DFT results

gas-phase reaction Ti(NMe2)3(OPh) → Ti(NMe2)3 + OPh
functional: a collision-limit estimate on PBE0-D3(BJ)
remark: not checked against measurements
log10(k∞,max/s⁻¹) at 200 °C: -21.5
log10(k∞,max/s⁻¹) at 300 °C: -14.3
log10(k∞,max/s⁻¹) at 400 °C: -9.2

gas-phase reaction GaF3(NH2Me) → GaF3 + MeNH2
functional: a collision-limit estimate on r²SCAN-D4//PBE0-D3(BJ)
remark: not checked against measurements
log10(k∞,max/s⁻¹) at 200 °C: -1.1
log10(k∞,max/s⁻¹) at 300 °C: 2.2
log10(k∞,max/s⁻¹) at 400 °C: 4.4

gas-phase reaction Ta(OMe)5 → Ta(OMe)4 + OMe
functional: a collision-limit estimate on CCSD(T)//PBE0-D3(BJ)
remark: not checked against measurements
log10(k∞,max/s⁻¹) at 200 °C: -28.9
log10(k∞,max/s⁻¹) at 300 °C: -20.5
log10(k∞,max/s⁻¹) at 400 °C: -14.6

the gas-phase reaction Rh(acac)(C2H4)2 → Rh(acac)(C2H4) + C2H4, acac: acetylacetonato
functional: a collision-limit estimate on PBE0-D3(BJ)
remark: not checked against measurements
log10(k∞,max/s⁻¹) at 200 °C: 0.0
log10(k∞,max/s⁻¹) at 300 °C: 3.3
log10(k∞,max/s⁻¹) at 400 °C: 5.6